Computed values

In2GaAl2Sb5 (space group No. 8), Pb-for-Al substitution (Pb_Al) (site 1 of 2), 1 in 6 by RPBE (remark: doubtful: it includes the strain energy of another functional's geometry) => substitution energy 0.7 eV